Compound; System; Functional; Remark; Result
a free-standing (001) film of 3 cation layers cut from monoclinic (P21/c) ZrO2; bare; r2SCAN+rVV10; "not checked against measurements; it may have no barrier to the lower form; only metastable"; "cation layer 1 effective coordination number (layers numbered from the higher-vacuum-level side) 4.9; cation layer 2 effective coordination number (layers numbered from the higher-vacuum-level side) 6.3; cation layer 3 effective coordination number (layers numbered from the higher-vacuum-level side) 4.9"
M-phase (P21/c) HfO2 (100) film with 6 layers of metal ions and vacuum on both sides; under -3% biaxial strain, clean surfaces; r2SCAN+rVV10; not checked against measurements; "ECoN in cation layer 1 from the surface (mean of both sides) 5.5; ECoN in cation layer 2 from the surface (mean of both sides) 6.8; ECoN in cation layer 3 from the surface (mean of both sides) 6.8"
a free-standing (110) film of 8 cation layers cut from polar orthorhombic (Pca21) Hf0.5Zr0.5O2; polar axis c, Hf and Zr in alternate planes, with 1 H2O taken up on each face per 37 Å² cell; r2SCAN+rVV10; not checked against measurements; "ECoN in cation layer 1 from the surface (mean of both sides) 5.9; ECoN in cation layer 2 from the surface (mean of both sides) 6.5; ECoN in cation layer 3 from the surface (mean of both sides) 6.8; ECoN in cation layer 4 from the surface (mean of both sides) 6.8"